{"formula": "bare Mo(110) surface", "case": "reaction RuCp2 → C10H9Ru* + H* (by C-H scission; RuCp2 = bis(cyclopentadienyl)ruthenium), supercell area of 1.12 nm²", "xc": "optB88-vdW//r2SCAN+rVV10", "remark": "not checked against measurements", "reaction energy (from the separated reactants to the adsorbed products) [eV]": -3.71}
{"formula": "silanol-terminated SiO2 (α-cristobalite, (101) face) with 4.9 single ≡Si–OH sites per nm²", "case": "Hf atom (in H3HfO3; bonded to 3 O, and to 2 O of the surface) of the adsorbed product of the step O-HfCl(OH)2* + H2O → O-Hf(OH)3* + HCl (earlier: HfCl4 binds at O-H and loses Cl as HCl, then H2O replaces the grafted group's Cl with OH, releasing HCl (twice)), surface coverage 0.61 nm⁻²", "xc": "r2SCAN ΔSCF on r2SCAN+rVV10 geometries", "remark": "not checked against measurements; the product may have lower forms; less sure for a transition metal in a compound", "core-level Hf 4f7/2 binding-energy shift (relative to Hf bonded to 4 Cl in gaseous HfCl4) [eV]": -1.39, "initial-state part of the Hf 4f7/2 shift (relative to Hf bonded to 4 Cl in gaseous HfCl4) [eV]": -1.30, "final-state (screening) part of the Hf 4f7/2 shift (relative to Hf bonded to 4 Cl in gaseous HfCl4) [eV]": -0.09}
{"formula": "(110) surface of silicon with every outermost atom terminated by a single hydrogen atom", "case": "etch step (*Si)(*SiH)2SiF + F2(g) → (*SiH)2SiF2 + *SiF (F2 breaking the Si-Si back bond), in-plane cell area of 1.25 nm²", "xc": "r2SCAN+rVV10", "length of the new Si-F bond in the product (shorter of two) [Å]": 1.60, "length of the new Si-F bond in the product (longer of two) [Å]": 1.64}
{"formula": "gas-phase dissociation YH(OEt)2⁺ → Y(OEt)2 + H⁺", "xc": "ωB97M-V//ωB97X-D3(BJ)", "remark": "not checked against measurements", "dissociation energy at 0 K [eV]": 8.19}
{"formula": "AlN(0001) with θ(NH2) = 0.75 and θ(NH3) = 0.25 per top-layer Al atom", "case": "reaction N-H* + Mo(NtBu)2(NMe2)2 → N-Mo(NtBu)2(NMe2)* + HNMe2 (Mo(NtBu)2(NMe2)2 = bis(tert-butylimido)bis(dimethylamido)molybdenum), supercell area of 1.00 nm²", "xc": "HSE06-D3(BJ)//r2SCAN+rVV10", "remark": "not checked against measurements; the gaseous product is hardly bound there; the polar slab has an unscreened field", "reaction energy (from the separated reactants to the adsorbed products) [eV]": 0.24}
{"formula": "a-InGaZnO (In:Ga:Zn = 2:1:2)", "case": "Zn atom (bonded to 4 O at 1.88 to 2.12 Å), melt-quench model no. 2, without defects", "xc": "r2SCAN with semicore states", "remark": "such values missed their lab check; a learned potential made the glass", "quadrupole coupling C_Q of ⁶⁷Zn [MHz]": 32.0}
{"formula": "unsupported 12-cation-layer HfO2 (100) slab cleaved from the tetragonal P42/nmc phase", "case": "bare slab, Miller indices for a 3.6 × 3.6 × 5.2 Å cell", "xc": "r2SCAN+rVV10", "remark": "not checked against measurements; it may have no barrier to the lower form; only metastable", "spacing between cation layers 7 and 8 (counted from the face with the higher vacuum level) [Å]": 1.601, "spacing between cation layers 8 and 9 (counted from the face with the higher vacuum level) [Å]": 2.100, "spacing between cation layers 9 and 10 (counted from the face with the higher vacuum level) [Å]": 1.419, "spacing between cation layers 10 and 11 (counted from the face with the higher vacuum level) [Å]": 2.405, "spacing between cation layers 11 and 12 (counted from the face with the higher vacuum level) [Å]": 1.186}
{"formula": "the gas-phase ion-pair formation e⁻ + Ge(SiCl3)Cl3 → GeCl3⁻ + SiCl3⁺ + e⁻", "xc": "B2GP-PLYP-D3(BJ)//ωB97X-D3(BJ)", "remark": "not checked against measurements", "thermochemical threshold energy at 0 K [eV]": 7.01}
{"formula": "atomic H adsorbed on amorphous Si3N4 with 4.3 F and 4.3 NH per nm²", "case": "coverage 0.86 per nm²", "xc": "RPBE-D3//r2SCAN+rVV10", "remark": "not checked against measurements; one small patch, and a learned potential made the glass; the surface is metastable, as it has a lower form", "adsorption energy (negative if bound) [eV]": -0.75, "adsorption energy (against half a free H2 molecule) [eV]": 1.54}
{"formula": "clean CoSi2(111) surface with Si–Co–Si trilayer termination", "case": "surface Si atom (bonded to 3 Co and 3 Si, and to C of the adsorbate; 0.6 Å above the adsorbate-free surface's top heavy atom) beside intact adsorbed acetone, surface coverage 0.91 nm⁻²", "xc": "r2SCAN on r2SCAN+rVV10 geometries", "remark": "a bond of the surface opens", "Bader charge of Si (ground state) [e]": 0.83, "Bader charge of Si (with the core hole, counting its charge) [e]": -0.41}
{"formula": "reaction HCOOH* → HCO* + OH* on Ru(0001) precovered with 1.3 PhEt per nm²", "case": "1.59 nm² cell, PhEt: ethylbenzene", "xc": "harmonic transition-state theory on optB88-vdW//rev-vdW-DF2", "remark": "the same calculation in rev-vdW-DF2 missed its lab check on clean surfaces' barriers", "log10 of the forward rate constant in s⁻¹ (200 °C)": 10.4, "log10 of the forward rate constant in s⁻¹ (300 °C)": 10.7, "log10 of the forward rate constant in s⁻¹ (400 °C)": 10.9}
{"formula": "ZrO2 (polar orthorhombic, No. 29) doped with Al on 6.25% of cation sites and F on 3.12% of anion sites", "case": "σ = 0, single SQS configuration, Zr30Al2O62F2", "xc": "r2SCAN+rVV10", "mean Born effective charge of Al [e]": 3.40, "mean Born effective charge of Zr [e]": 5.32, "mean Born effective charge of O [e]": -2.64, "mean Born effective charge of F [e]": -1.53}
{"formula": "HfO2 (polar orthorhombic, No. 29) doped with Al on 12.5% of cation sites and F on 6.25% of anion sites", "case": "stress-free, one Hf28Al4O60F4 SQS, monodomain, 1 = long axis, 3 = polarization direction with fluorite as the nonpolar reference", "xc": "PBEsol", "remark": "not checked against measurements; a more distorted form of the stress-free polar phase is lower", "piezoelectric constant e33 [C/m²]": -1.53, "piezoelectric constant e31 [C/m²]": -2.93, "piezoelectric constant e32 [C/m²]": -1.84, "piezoelectric constant e15 [C/m²]": -0.55, "piezoelectric constant e24 [C/m²]": 0.49}
{"formula": "IGZO (InGaZnO4)", "sg": "P2/m, no. 10", "case": "gallium-site manganese, ordered Ga/Zn rows, net charge +1, S = 3/2 spin state, roughly Cs-symmetric", "xc": "DD-PBE0 on HSE06 geometries", "net spin on all the Ga atoms [electrons]": 0.02, "net spin on all the In atoms [electrons]": 0.01, "net spin on all the Mn atoms [electrons]": 2.92, "net spin on all the O atoms [electrons]": 0.04, "net spin on all the Zn atoms [electrons]": 0.00}
{"formula": "gaseous Hf(NHMe)4⁺", "case": "doublet, cation of: tetrakis(methylamido)hafnium", "xc": "ωB97X-D3(BJ)", "shortest Hf-N distance (center to ligand) [Å]": 2.003, "longest Hf-N distance (center to ligand) [Å]": 2.251, "smallest N-Hf-N angle [degrees]": 99, "largest N-Hf-N angle [degrees]": 117}
{"formula": "cadmium telluride (CdTe)", "sg": "F-43m, no. 216", "case": "decohesion between adjacent (111) planes, cleaved between atomic layers 2.84 Å apart, one surface Cd-terminated and the other Te-terminated", "xc": "PBEsol on rescaled r2SCAN geometries", "remark": "not checked against measurements; may be of another magnetic state; may depend on the slab's thickness", "relaxed work of separation (both faces together, in the 1×1 cell) [J/m²]": 1.326, "rigid work of separation (both faces together, unrelaxed) [J/m²]": 1.501}